DFT results

Crystal & Symmetry & System & Method & Resistivity times mean free path, ρλ (in the basal plane) [10⁻¹⁶ Ω m²] & Resistivity times mean free path, ρλ (along c) [10⁻¹⁶ Ω m²] \\
\hline
L1₁-ordered CuPt & - & at 3 GPa & PBEsol & 6.481 & 14.32 \\
γ-AlTi & - & - & r²SCAN & 8.544 & 10.80 \\
CNNbTi & P4/mmm & - & PBE & 7.218 & 6.749 \\
AlCuNi & I4mm & - & PBEsol & 7.181 & 7.723 \\
TiHfC2 & R-3m & - & PBEsol & 26.09 & 21.47 \\
AgAl$_2$Ni & R3m & - & PBE & 8.915 & 10.95 \\
NiAs-type IrSn & - & - & PBEsol & 9.891 & 14.73 \\
PtRu$_2$ & P$\bar{3}$m1 & - & PBEsol & 3.777 & 8.132 \\
N$_2$NbV & P3m1 & - & PBE & 15.20 & 15.77 \\
AgZr$_2$ & I4/mmm & at 6 GPa & PBEsol & 12.48 & 10.96 \\
Ga$_3$Zr & I4/mmm & on the lattice of TaGa3 & PBEsol & 14.33 & 15.02 \\
L10 ZnPt & P4/mmm & on the lattice of FePt & PBE & 10.02 & 7.341 \\